Simulation summary

Calculations on P at the O position (P_O) (site 1 of 6) in LaGd3O6 in #6 (1/18 substitution) with GGA-PBE yield a substitution energy E_sub of 5.51 eV.

Calculations on Ga at the Sn position (Ga_Sn) in PbSnSe2 in #166 (1/7 substitution) with BLYP (remark: doubtful: it includes the strain energy of another functional's geometry) yield a substitution energy E_sub of -0.10 eV.

Calculations on Ti at the Mo position (Ti_Mo) (site 1 of 2) in molybdenum mononitride in #194 (1/16 substitution) with PET-OMat-S (machine-learned potential) yield a substitution energy E_sub of -2.94 eV.

Calculations on Al at the In position (Al_In) (next to 1 Au, 10 Co and 3 In) in Co7AuIn4 in #10 (1/8 substitution) with GGA-PBEsol yield a substitution energy E_sub of -1.37 eV.

Calculations on I at the Se position (I_Se) (next to 2 As and 4 Sb) in AsSbSeTe2 in #5 (1/6 substitution) with MACE-MPA-0 (machine-learned potential) yield a substitution energy E_sub of -0.01 eV.

With r²SCAN, we obtain for O substituting for N (next to 2 Ge and 2 Hf) in Hf3Ge3N8 in Imm2 (1 in 16) a substitution energy E_sub of -2.31 eV.

With vdW-DF-cx, we obtain for As at the S position (As_S) in 2H-molybdenum disulfide in #194 (+0.75% (0001) epitaxial strain, dopant fraction 1/16) (remark: doubtful: it includes the strain energy of another functional's geometry) a substitution energy E_sub of 2.01 eV.

With PBE+D3(BJ), we obtain for vanadium at the Mo position in WMoSe4 in #187 (-1.6% (0001) epitaxial strain, dopant fraction 1/4) a substitution energy E_sub of 0.16 eV.

Calculations on Cl at the S position (Cl_S) (site 7 of 7) in Sn4S7Se in #156 (1/21 substitution) with PBE+D3(BJ) yield a substitution energy E_sub of -0.14 eV.

With rev-vdW-DF2, we obtain for Ge at the Bi position (Ge_Bi) in SnBiSbTe4 in #160 (1/4 substitution) a substitution energy E_sub of 0.42 eV.

With GGA-PBEsol, we obtain for As at the Ge position (As_Ge) (next to 3 Co and 6 Ti) in Ti3Co3Ge2Si in #143 (1/6 substitution) a substitution energy E_sub of -0.55 eV.

Calculations on Sb at the As position (Sb_As) (site 2 of 5) in In6PAs5 in #156 (1/20 substitution) with PBEsol+D3(BJ) (remark: doubtful: it includes the strain energy of another functional's geometry) yield a substitution energy E_sub of 0.46 eV.

With GGA-PBE, we obtain for Si substituting for Sb in AgCdSb in F-43m (1 in 8) (remark: doubtful) a substitution energy E_sub of 1.04 eV.

With PET-MAD-S 1.6 (machine-learned potential), we obtain for Sb at the Ge position (Sb_Ge) in SiGeO4 in #65 (1/4 substitution) a substitution energy E_sub of 2.80 eV.

With GGA-PBE, we obtain for Al at the Ga position (Al_Ga) in WZ gallium arsenide (1/24 substitution) (remark: doubtful) a substitution energy E_sub of -0.27 eV.

With PET-OMat-S (machine-learned potential), we obtain for La at the Sr position (La_Sr) in SrGaAlTe4 in #23 (1/4 substitution) a substitution energy E_sub of 0.10 eV.

Calculations on Fe at the Ga position (Fe_Ga) in a sheet of gallium selenide (1/18 substitution) with MACE-MPA-0 (machine-learned potential) yield a substitution energy E_sub of 1.86 eV.

With r2SCAN+rVV10, we obtain for Cs at the Ba position (Cs_Ba) in Ba2ZrRuO6 in #123 (1/8 substitution) (remark: doubtful: it includes the strain energy of another functional's geometry) a substitution energy E_sub of 3.87 eV.

Calculations on C at the N position (C_N) (site 1 of 3) in Hf3Ti2N5 in #12 (1/15 substitution) with r²SCAN (remark: doubtful: it includes the strain energy of another functional's geometry) yield a substitution energy E_sub of 1.22 eV.

With r²SCAN, we obtain for Al substituting for Si in wurtzite SiGe in P63mc (1 in 18) (remark: doubtful: it includes the strain energy of another functional's geometry) a substitution energy E_sub of 0.34 eV.

Calculations on Ga at the Si position (Ga_Si) in GeSiN2O in #4 (1/6 substitution) with DFT-LDA (remark: doubtful: it includes the strain energy of another functional's geometry) yield a substitution energy E_sub of 4.37 eV.

Calculations on Bi at the Hf position (Bi_Hf) in HfTaTe4 in #164 (1/4 substitution) with MACE-MPA-0 (machine-learned potential) (remark: doubtful: it includes the strain energy of another functional's geometry) yield a substitution energy E_sub of 2.97 eV.

Calculations on Sc at the Y position (Sc_Y) in sodium yttrium fluoride in #166 (1/4 substitution) with r²SCAN (remark: doubtful: it includes the strain energy of another functional's geometry) yield a substitution energy E_sub of 0.92 eV.

With GGA-PBEsol, we obtain for Au substituting for Ni in O1-NiO2 in P-3m1 (under -0.5% of biaxial strain in the (0001) plane, 1 in 9) (remark: doubtful: it includes the strain energy of another functional's geometry) a substitution energy E_sub of 4.08 eV.